According to PET-MAD-S 1.6 (machine-learned potential), Mg2Pb3S3Se2 (space group R-3m, rhombohedral) (remark: without LO-TO splitting) has a highest optical phonon frequency at Γ of 316 cm⁻¹.

According to HSE06, Ga4InAs5 (space group I-4m2) has a lowest zone-center optical phonon frequency (negative if imaginary) of 53.40 cm⁻¹.